Within MS-B86bl, the neutral Ca self-interstitial in Ca6Sn2NF in Fm-3m (supercell of 30 atoms) (remark: doubtful: the moment doesn't fit the electron count, so bands are partly filled on this k-mesh) is found to have a net spin moment of the cell of 1.557 μB and a largest spin moment on one atom of 0.172 μB.